Calculated properties

Formula	Symmetry	System	Method	Remark	Result
MgZnO2 (Pmc21) with Ga on 12.5% of the Zn sites (2.6×10²¹ cm⁻³)	-	ordered alloy, periodic array of neutral dopants, at the undoped r2SCAN lattice, no spin-orbit coupling	r2SCAN meta-GGA	not checked against measurements	Fermi level above the conduction band edge (undoped host with as many electrons in rigid bands) 1.563 eV; density of states at the Fermi level (undoped host with as many electrons in rigid bands) 3.4e+21 per eV per cm³
substitutional indium (In_Hf) near the interface in an amorphous HfO$_{2}$-on-In$_{3}$GaZn$_{2}$O$_{8}$ stack, both layers amorphous	-	layer: amorphous HfO$_{2}$, distance from interface 1: 2.1 Å, bonded atoms: 8 O	HSE06 hybrid DFT	one site in one model; a metastable level; involves a charge at which the stack's own anions bond to each other; this method missed its lab check	transition level above valence band of amorphous In3GaZn2O8 (+1/0) 1.25 eV; transition level below conduction band of amorphous In3GaZn2O8 (+1/0) 1.01 eV; transition level above valence band of amorphous HfO2 (+1/0) 1.68 eV; transition level below conduction band of amorphous HfO2 (+1/0) 3.87 eV
adsorbed SiH$_{3}$N(CH$_{3}$)$_{2}$ → adsorbed SiH$_{2}$N(CH$_{3}$)$_{2}$ + adsorbed H on Ni/Si-terminated NiSi(111) bearing 0.6 iPr-dad ligands per nm²	-	1.54 nm² cell, iPr-dad: 1,4-diisopropyl-1,4-diazabutadiene	harmonic transition-state theory on RPBE//rev-vdW-DF2	an adsorbed state may be short-lived; may be too fast, as any rise to the separated fragments isn't counted	log10 of the forward rate constant in s⁻¹ (200 °C) 12.5; log10 of the forward rate constant in s⁻¹ (300 °C) 12.7; log10 of the forward rate constant in s⁻¹ (400 °C) 12.7
Ta$_{4}$N$_{3}$	#139	Ti$_{Ta}$, rocksalt superstructure with ordered vacancies, minimum over the inequivalent sites	r2SCAN meta-GGA	not checked against measurements; the ideal crystal is unstable in this method	solution energy (against bulk Ti and bulk Ta) -1.49 eV